Simulation summary

Formula; Symmetry; Method; Result
Ba2ScIrO6; Fm-3m, #225; r²SCAN; "field gradient Vzz (Ba) 0.00 ×10²¹ V/m²; field gradient Vzz (Sc) 0.00 ×10²¹ V/m²; field gradient Vzz (Ir) 0.00 ×10²¹ V/m²; field gradient Vzz (O) 8.00 ×10²¹ V/m²; field gradient's asymmetry (O) 0.00; quadrupole coupling size (O) 4.96 MHz"
Cs2NbSCl5; I4mm, #107; r²SCAN+rVV10; "field gradient Vzz (Cs) -2.40 ×10²¹ V/m²; field gradient's asymmetry (Cs) 0.13; quadrupole coupling size (Cs) 0.199 MHz; highest NQR line (Cs) 0.043 MHz; field gradient Vzz (Nb) -9.77 ×10²¹ V/m²; field gradient's asymmetry (Nb) 0.00"